Simulation summary

- Sb on Si's site near the interface of nitrided SiO2 on the polar faces of 4H-SiC, d = 3.1 Å into 4H-SiC, interface 1, 4H-SiC (0001) (Si face)/nitrided SiO2: TASK (remark: one site in one model; the same calculation in HSE06 missed its lab check) transition level above valence band of 4H-SiC (+1/0) 2.66 eV, transition level above valence band of 4H-SiC (0/-1) 2.70 eV